Computed values

[LAK with a full core hole on r2SCAN geometries] amorphous In-Ga oxide (In:Ga = 1:1), O atom (neighbours Ga at 1.88 Å (which has 4 O), Ga at 1.95 Å (5 O), In at 2.09 Å (5 O)), defect-free, quenched sample 5, 1 eV broadening, energy scale calibrated to ZnO's measured peak (remark: such values missed their lab check; a learned potential made the glass): O K-edge absorption threshold (taken at a cross-section of 0.25 Mb) = 532.21 eV, O K-edge absorption centroid position in the 528–548 eV window = 538.84 eV, E_peak (O K-edge XAS, peak 1 of 3) = 534.1 eV, O K-edge photoabsorption peak location (no. 2 of 3) = 538.3 eV, O K-edge XANES peak position (peak 3 of 3) = 540.6 eV